When the reaction O-Mn(C5H5)* + H2 → O-MnH* + CpH (co-reactant's ligand exchange; following O-H* + MnCp2 → O-Mn(C5H5)* + CpH; the grafted Mn is bonded to one O and one OH of the surface) on alpha-cristobalite SiO2 (101) surface, single silanol coverage 4.9 /nm² (1.63 nm² cell) is calculated with ωB97M-V//r2SCAN+rVV10 (remark: not checked against measurements; the reference surface isn't in its lowest form; the reference surface relaxed to a lower form), the adsorption energy of the reactant before it reacts (negative values mean binding) is -0.09 eV.
When the etch step (*Ge)2(*GeCl)SiCl + Cl(g) → (*Ge)(*GeCl)SiCl2 + *Ge• (Cl• breaking the Si-Ge back bond, from the Si side; Ge in place of three of the site's Si neighbours) on Si(100)-(2×1), with one Cl on each dimer atom (1.18 nm² cell) is calculated with r2SCAN+rVV10 (remark: not checked against measurements; without the halogen atom's spin-orbit coupling), the ΔE_ads before reaction (negative if bound) is -0.28 eV.
We ran RPBE//r2SCAN+rVV10 on the etch step (*Ge)2(*GeF)GeF + H2O(g) → (*Ge)2(*GeF)Ge(OH) + HF(g) (H2O replacing F) on dimerized Ge(100)-(2×1) with one terminal Ge-F bond per dimer atom (1.28 nm² cell) (remark: not checked against measurements) and found that its ΔE_ads prior to reaction (< 0 when bound) is -0.17 eV, its E_rxn (non-interacting products minus non-interacting reactants) is 0.20 eV, its energy of reaction from infinitely separated reactants to surface-bound products prior to desorption is 0.11 eV and its desorption energy of the gas-phase product is 0.09 eV.
We ran HSE06-D3(BJ)//r2SCAN+rVV10 with a CCSD(T) cluster correction on the etch step (*N)2(*NH)SiF + Cl(g) → (*N)2SiClF + *NH• (Cl• breaking the Si-N back bond (to *NH), from the Si side) on β-Si3N4(0001) at a coverage of 6.0 F nm⁻² plus 6.0 NH nm⁻² (1.50 nm² cell) (remark: not checked against measurements; the gas has taken charge in one state, which semilocal DFT tends to put too low; without the halogen atom's spin-orbit coupling) and found that its ΔE_ads before reaction (negative if bound) is 0.03 eV.